{"compound": "Lu-doped monoclinic HfO2 (P21/c) with Lu on 6.25% of cation sites and charge-compensating vacancies on 1.56% of O sites", "system": "clamped to the polar phase's (111) plane at +2% biaxial strain, in its own lowest orientation, one quasi-random Hf30Lu2O63 cell", "method": "r2SCAN+rVV10", "remark": "not checked against measurements", "energy relative to the polar Pca21 film [meV per formula unit]": -9.6}
{"compound": "t-Hf0.5Zr0.5O2:Zn (P42/nmc) with 3.12% Zn on the cation sublattice and 1.56% charge-compensating V_O on the O sublattice", "system": "clamped to the polar phase's (001) plane at 0% biaxial strain, in its own lowest orientation, one quasi-random Zr16Hf15ZnO63 cell", "method": "DFT (LDA)", "remark": "the same calculation in r2SCAN+rVV10 missed its lab check", "energy relative to the polar Pca21 film [meV per formula unit]": 29.3}
{"compound": "vacancy-compensated Gd-doped Pca2₁ HfO2, Gd on 6.25% of cation sites and vacancies on 1.56% of O sites", "system": "clamped to the polar phase's (111) plane at +3% biaxial strain, in its own lowest orientation, one quasi-random Hf30Gd2O63 cell", "method": "HSE06 on r2SCAN+rVV10 geometries", "remark": "not checked against measurements", "energy relative to the polar Pca21 film [meV per formula unit]": 0.0}
{"compound": "vacancy-compensated La-doped Pca2₁ HfO2, La on 6.25% of cation sites and vacancies on 1.56% of O sites", "system": "clamped to the polar phase's (001) plane at +2% biaxial strain, in its own lowest orientation, one quasi-random Hf30La2O63 cell", "method": "DFT-PBEsol", "remark": "not checked against measurements", "energy relative to the polar Pca21 film [meV per formula unit]": -14.6}